{"compound": "ordered Mg0.75Zn0.25O", "space_group": "Pm-3m", "system": "pressurized to 15 GPa", "method": "rigid-ion Morse (force field)", "volume [Å³ per atom]": 8.8}
{"compound": "RhSnZn", "space_group": "F-43m", "method": "PET-OMAD-S (machine-learned potential)", "volume [Å³ per atom]": 18.4}